DFT results

Cr3Ge (No. 194) by HSE06 => calculated band gap E_g 0.00 eV; vs expt.: Cr3Ge (A15, Pm-3n): band gap 0 eV (a metal, no gap)
C24F16N2 (P21/c) by r2SCAN+rVV10 => calculated band gap E_g 1.86 eV
L12 Fe3Ga, ferromagnetic alignment by r²SCAN => calculated band gap E_g 0.00 eV
NbSn2S5Se (No. 156), uniaxial strain ε = -0.75% along [11-20] by PBEsol+DMFT => calculated band gap E_g 0.00 eV
Ca2MnS3 (No. 12), pressure: 2 GPa by HSE06 => calculated band gap E_g 2.67 eV
C5FeS5 (No. 15), pressure: 4 GPa by rVV10 => calculated band gap E_g 1.36 eV
CsCl-type IrAl, uniaxial strain ε = +0.75% along [001] by HSE06 => calculated band gap E_g 0.00 eV
SrCuSn (P63/mmc) by r2SCAN+SOC => calculated band gap E_g 0.00 eV
HfTiNbGa (No. 99) by r²SCAN => calculated band gap E_g 0.00 eV
Sr6In2O (No. 225), uniaxial strain ε = +0.5% along [111] by LDA => calculated band gap E_g 0.00 eV
TiNAt (No. 59) by HSE06+D3(BJ) => calculated band gap E_g 0.00 eV
Ge2SeTe (No. 11), applied [100]–[010] shear of +2.25% by rSCAN => calculated band gap E_g 0.33 eV
NbV5 (No. 65), ε_biax = -1.5% in the (001) plane by HSE06 => calculated band gap E_g 0.00 eV
PbGeO4 (No. 65) by PBEsol => calculated band gap E_g 0.00 eV
LuNbS4 (No. 15) by r2SCAN-L => calculated band gap E_g 0.43 eV
Na2ZnSnCl6 (No. 146) by PBEsol => calculated band gap E_g 2.58 eV
Pd2Pt3Ni2 (No. 107) by HISS => calculated band gap E_g 0.00 eV
AuC6F5 (No. 63) by DD-r2SCANH => calculated band gap E_g 3.98 eV
MnNF (No. 31), pressure: 4 GPa by PBEsol+U => calculated band gap E_g 0.55 eV
Cu2HgSnTe4 (No. 121) by PBE0 => calculated band gap E_g 0.92 eV
EuCa6 (No. 148) by HSE06 => calculated band gap E_g 0.00 eV
Pt2Ni (No. 71), ↑↓↑↓ spin stacking of (110) planes by r²SCAN => calculated band gap E_g 0.00 eV
SeS (No. 1), ε_biax = +2% in the (001) plane by HSE06+D3 => calculated band gap E_g 2.77 eV
ScZr2Au3Al3 (No. 38), ε_biax = +2% in the (001) plane by HSE06 => calculated band gap E_g 0.00 eV